Computed values

With harmonic transition-state theory on optB88-vdW//rev-vdW-DF2, we obtain for NH2(a) → NH(a) + H(a) on the Ru(10-15) facet (remark: the same calculation in rev-vdW-DF2 missed its lab check on barriers) a log10(k_1/s⁻¹), forward step, T = 200 °C of 2.1, a log10(k_1/s⁻¹), forward step, T = 300 °C of 4.0, a log10(k_1/s⁻¹), forward step, T = 400 °C of 5.4 and a 300 °C reverse rate constant per site at unit coverages, log10(k/s⁻¹) of 3.2.

Calculations on the reaction Mo(cyclo[C(CHCH3)CHCHCHCH])(EtCp)* → Mo(EtCp)* + cyclo[C(CHCH3)CHCHCHCH]* on Mo(110) with harmonic transition-state theory on RPBE//rev-vdW-DF2 yield a log10(k_1/s⁻¹), forward step, T = 200 °C of 8.3, a log10(k_1/s⁻¹), forward step, T = 300 °C of 9.2, a log10(k_1/s⁻¹), forward step, T = 400 °C of 9.8 and a 300 °C reverse rate constant per site at unit coverages, log10(k/s⁻¹) of 12.6.